We ran r2SCAN+U shifted to the HSE06 gap on F6NiSn2 (space group C2/c, #15) and found that its onset of direct absorption at 1 per μm is 4.43 eV, its calculated onset above band gap is 0.10 eV, its onset of direct absorption at 10 per μm is 4.70 eV, its direct absorption at 589 nm is 0.00 per μm and its efficiency of an ideal solar cell 0.5 μm thick by direct absorption is 0.0 %.
We ran r2SCAN+rVV10 shifted to the HSE06 gap on C9H8N2O7S (space group P-1, #2) and found that its onset of direct absorption at 1 per μm is 2.85 eV, its calculated onset above band gap is 0.03 eV, its onset of direct absorption at 10 per μm is 2.93 eV, its direct absorption at 589 nm is 0.00 per μm and its efficiency of an ideal solar cell 0.5 μm thick by direct absorption is 6.2 %.